First-principles data

crystal  space group  theory  bulk elastic modulus [GPa]
orthorhombic lanthanum dicyanamide  Cmcm  r²SCAN  29
rhombohedral YInSe3  R3m  r2SCAN+rVV10  37